Calculations on the band of the antisymmetric C-H stretch of CH3 bonded to C (2 modes per cell) at the reacting site after the step O-SiMe3* + ZnEt2 → O-ZnEt* + SiMe3Et (earlier: SiMe3(NMe2) binds at O-H and loses NMe2 as HNMe2) on α-cristobalite SiO2(101) slab bearing 4.9 single silanols (≡Si-OH) per square nanometer of surface (1.6 nm² cell) with r2SCAN+rVV10 (remark: the product may have lower forms) yield a mean length of the bonds involved in the stretch of 1.094 Å and a longitudinal interatomic force constant (Cartesian IFC) of the bond of 29.5 eV/Å².